First-principles data

[r²SCAN] SnRh4Mn3 (I4/mmm, #139): formation energy = -0.53 eV per atom
[r²SCAN] PdMgF6 (P-31c, #163): formation energy = -2.35 eV per atom
[r²SCAN] AuCuSc2C (P4/mmm, #123): mean interband ε2 from 800 to 2500 nm = 14
[r²SCAN] Y2RuPtC (P4/mmm): reflectance (450 nm) = 38 %, reflectance (550 nm) = 42 %, reflectance (633 nm) = 51 %, reflectance (650 nm) = 53 %